{"compound": "monoclinic ZrO2", "space_group": "P21/c, No. 14", "system": "Mg_{Zr}-V_{O} associate, charge +1, spin 1/2, on the O site with 3 Zr at a mean 2.09 Å, about C1 symmetry, nucleus: Zr with 7 O at 2.09 to 2.34 Å, 3.9 Å from the atom with the most spin", "method": "HSE06", "remark": "this charge is never the stable one; the isotropic part lacks core polarization", "Zr-91 spin-dipolar hyperfine constant A_dip (A∥ = A_iso + 2A_dip) [MHz]": 0.08}
{"compound": "HfZrO4 (hafnium zirconium oxide)", "space_group": "Pc, No. 7", "system": "Si_{Hf}-W_{Hf} associate, polar orthorhombic phase, Hf and Zr in alternate (001) planes, charge 0, spin 1, about C1 symmetry, nucleus: Zr with 7 O at 2.11 to 2.30 Å, 3.36 Å from the atom with the most spin", "method": "r2SCAN on HSE06 geometries", "remark": "hardly checked against measurements for such a metal; the isotropic part lacks core polarization; in a test radical the isotropic part was over 25% off the all-electron value", "Zr-91 spin-dipolar hyperfine constant A_dip (A∥ = A_iso + 2A_dip) [MHz]": -0.47}
{"compound": "wurtzite AlN", "system": "Zr_{Al}-V_{N} associate, charge -1, spin 1/2, about Cs symmetry, nucleus: Zr with 4 N at 2.12 to 2.86 Å, part of the defect and with the most spin", "method": "DD-PBE0 on HSE06 geometries", "remark": "hardly checked against measurements for such a metal; the orbital term is left out, and may be large; the isotropic part lacks core polarization", "Zr-91 spin-dipolar hyperfine constant A_dip (A∥ = A_iso + 2A_dip) [MHz]": -30.4}
{"compound": "HfO2", "space_group": "Pca21", "system": "Ti on Hf's site next to Zr on Hf's site, charge -2, spin 1, about C1 symmetry, nucleus: Zr with 7 O at 2.03 to 2.35 Å, part of the defect, 3.67 Å from the atom with the most spin", "method": "r2SCAN on HSE06 geometries", "remark": "hardly checked against measurements for such a metal; the electron may be partly the host's own; the isotropic part lacks core polarization; in a test radical the isotropic part was over 25% off the all-electron value", "Zr-91 spin-dipolar hyperfine constant A_dip (A∥ = A_iso + 2A_dip) [MHz]": -0.24}